First-principles data

| compound | case | theory | remark | number of electrons donated to the metal gate by the defect, Bader partitioning | atoms-in-molecules (AIM) net charge on the fluorine atom [e] | F–Hf bond length, the shortest bond of the F atom [Å] |
|---|---|---|---|---|---|---|
| F_O in orthorhombic Hf$_{0.5}$Zr$_{0.5}$O$_2$ between TiN(111) electrodes with 5.6 extra O per nm² | orthorhombic Hf$_{0.5}$Zr$_{0.5}$O$_2$ side of interface 1, 7.1 Å from the outer electrode plane, site with 2 Hf and 1 Zr nearest neighbors, sheet density 6.3×10¹³ cm⁻² | r²SCAN | one site in one model | 0.01 | -0.81 | 2.13 |